Calculated properties

According to PET-OMat-S (machine-learned potential), the (010) facet of Zr3Pt3ZnAl2 in Amm2 (18.3 Å film) has a surface energy of 1.87 J/m².

At the DFT (PBEsol) level, the (110) facet of MoCoSi in F-43m (7.8 Å film) shows a surface energy of 2.11 J/m².

According to r2SCAN+rVV10, the (0001) facet of Ta2MoCo9 in P-3m1 (6.2 Å film) has a surface energy of 2.96 J/m².

According to MACE-MPA-0 (machine-learned potential), the (11-20) facet of SrAuAs in P-6m2 (11.0 Å film) has a surface energy of 0.72 J/m².

According to SevenNet-0 (machine-learned potential), the (11-20) facet of CaZnGe in P6_3/mmc (8.5 Å film) has a surface energy of 0.83 J/m².

According to DFT (PBEsol), the (100) surface of Zn4STe3 in I-42m (8.8 Å film) has a surface energy of 0.72 J/m².

At the hybrid DFT (HSE06) level, the (10-10) surface of Mg3Rh2NiIn3 in P-62m (6.5 Å film) (remark: doubtful: it includes the strain energy of another functional's geometry) shows a surface energy of 1.30 J/m².

According to DFT (r2SCAN), the (0001) surface of Sc4Co2Cu in R-3m (14.1 Å film) has a surface energy of 1.12 J/m².